DFT results

HfZr2Co3 [P-3m1], (10-10) facet, d_slab = 7.7 Å; HSE06 hybrid DFT (remark: doubtful: it includes the strain energy of another functional's geometry); surface energy γ 2.5 J/m^2
Pd2Te [I4/mmm], (001) facet, d_slab = 12.3 Å; DFT (PBEsol); surface energy γ 1.3 J/m^2
Cs2Rb2HgBi2 [R-3m], (11-20) surface, 15.9 Å film; MS0 (remark: doubtful: it includes the strain energy of another functional's geometry); surface energy γ 0.2 J/m^2
FePt2 [I41/amd], (001) surface, 5.7 Å film; DFT (PBEsol); surface energy γ 2.6 J/m^2
ordered Cd0.6Zn0.4S0.4Se0.6 [R3m], (11-20) facet, d_slab = 6.1 Å; DFT (PBEsol); surface energy γ 0.4 J/m^2
HfV3C4 [R-3m], (11-20) facet, d_slab = 6.0 Å; BLYP (remark: doubtful: it includes the strain energy of another functional's geometry); surface energy γ 2.4 J/m^2
ScNb2O6 [P2_1/c], (010) facet, d_slab = 7.1 Å; DFT (PBEsol); surface energy γ 1.0 J/m^2
YGa3Al2 [P-3m1], (10-10) facet, d_slab = 11.7 Å; HSE06 hybrid DFT (remark: doubtful: it includes the strain energy of another functional's geometry); surface energy γ 1.0 J/m^2
KGaH2 [Cmcm], (001) facet, d_slab = 18.0 Å; HSE06 hybrid DFT (remark: doubtful: it includes the strain energy of another functional's geometry); surface energy γ 0.7 J/m^2
Mg3VRh4 [P4/mmm], (110) surface, 8.6 Å film; PET-OMat-S (machine-learned potential); surface energy γ 1.6 J/m^2
RbNaS [P4/nmm], (100) facet, d_slab = 9.3 Å; HSE06 hybrid DFT; surface energy γ 0.3 J/m^2
Ti2Fe [I4/mmm], (001) facet, d_slab = 9.4 Å; r2SCAN+SOC (remark: doubtful); surface energy γ 1.7 J/m^2
La4SbSe2S [Imma], (110) facet, d_slab = 12.2 Å; r2SCAN meta-GGA; surface energy γ 0.5 J/m^2
TaV5C6 [C2/m], (010) surface, 13.3 Å film; r2SCAN+D3(BJ); surface energy γ 3.7 J/m^2
ordered HfSb0.5As0.25P0.25 [P-3m1], (11-20) facet, d_slab = 5.7 Å; r2SCAN meta-GGA; surface energy γ 1.5 J/m^2
lapieite (CuNiSbS3), (001) facet, d_slab = 12.1 Å; DFT-LDA (remark: doubtful: it includes the strain energy of another functional's geometry); surface energy γ 0.5 J/m^2